Computed values

We ran r2SCAN+U on PuRhPbO6 [P-31c] and found that its magnetization M is 0.00 μB per atom.